Simulation summary

## indium zinc oxide (amorphous, 1 In per 2 Zn), Zn atom (with a share of the trapped electrons; neighbours O at 2.00, 2.00 and 2.15 Å; nearest metal Zn at 2.35 Å; 3.92 Å from the defect) at interstitial H (charge -1; as a hydroxyl; nearest metals Zn at 2.2 Å, In at 2.5 Å, Zn at 2.5 Å, Zn at 2.6 Å and Zn at 2.7 Å)
LAK on r2SCAN geometries results
remark: such values missed their lab check; a learned potential made the glass; it may ionize in a larger cell; metals trap two of the electrons, and in HSE06 such forms are almost never as stable as charge +1; includes a lasting rearrangement of the glass; the sign means little, as η is near 1
zinc-67 quadrupolar coupling C_Q: 20.2 MHz
quadrupole asymmetry parameter η: 0.90

## gallium zinc oxide (amorphous, 1 Ga per 5 Zn), Zn atom (bonded to 3 O and 1 H; to 4 O without the defect; 1.89 Å from the defect) at an O vacancy holding one H (charge +1; as H on metal; the missing O was bonded to 2 Ga and 1 Zn; nearest metals Ga at 1.7 Å, Zn at 2.0 Å, Ga at 2.9 Å, Zn at 3.1 Å and Ga at 3.4 Å)
r2SCAN results
remark: such values missed their lab check; a learned potential made the glass
zinc-67 quadrupolar coupling C_Q: 26.7 MHz
quadrupole asymmetry parameter η: 0.49

## gallium zinc oxide (amorphous, 1 Ga per 2 Zn), Zn atom (bonded to 4 O; 3.47 Å from the defect) at interstitial H (charge -1; as a hydroxyl; nearest metals Ga at 2.3 Å, Ga at 2.5 Å, Ga at 2.5 Å, Zn at 3.0 Å and Zn at 3.5 Å)
HSE06 on r2SCAN geometries results
remark: such values missed their lab check; a learned potential made the glass; metals trap two of the electrons, and in HSE06 such forms are almost never as stable as charge +1
zinc-67 quadrupolar coupling C_Q: 35.6 MHz

## amorphous Ga-Zn oxide (Ga:Zn = 1:1), Zn atom (bonded to 3 O at 1.86 to 1.93 Å), defect-free, quenched sample 5
LAK on r2SCAN geometries results
remark: such values missed their lab check; a learned potential made the glass
zinc-67 quadrupolar coupling C_Q: 53.2 MHz